| formula | symmetry | case | functional | remark | energy of filled surface states above the top of the valence band [eV] | direction-averaged surface stress (tensile positive) [N/m] |
|---|---|---|---|---|---|---|
| yttrium molybdenum nitride YMoN$_{3}$ | C2/c | (001) face, outermost layer N, subsurface 2 N | DFT-r2SCAN | - | 0.40 | 3.7 |
| KNd2CuS4 | Cmcm | (001) surface, ending in half a plane of KCuS over S | DFT-r2SCAN | 4f levels left out | 0.51 | 0.0 |
| lutetium tungsten oxide LuWO$_{4}$ | P2/c | (010) face, outermost layer 2 O, subsurface Lu | r2SCAN+U | - | 0.54 | 1.4 |
| GaSbS$_{3}$(111) surface | Pnma | outermost layer S, subsurface Sb, S and S | r2SCAN+rVV10 | - | 0.29 | 0.1 |
| KBe$_{2}$B$_{3}$O$_{7}$(001) surface | C2/c | outermost layer O, subsurface Be | DFT-r2SCAN | - | 0.24 | 0.2 |
| YCuOTe | P4/nmm | (101) surface, ending in Te over CuO | DFT-r2SCAN | - | 0.71 | 0.4 |
| NaZn(SO$_{4}$)F(110) surface | C2/c | outermost layer O, subsurface NaSO | DFT-r2SCAN | - | 0.61 | 0.8 |
| strontium metagermanate (SrGeO$_{3}$) | P$\bar{1}$ | (011) face, outermost layer Sr (out of SrO$_{2}$), subsurface O, 2 O (out of GeO$_{3}$), O, SrGe, GeO (out of GeO$_{3}$), O, Sr, 2 O (out of SrO$_{2}$) and Ge$_{2}$O$_{2}$ | DFT-r2SCAN | - | 0.15 | -0.5 |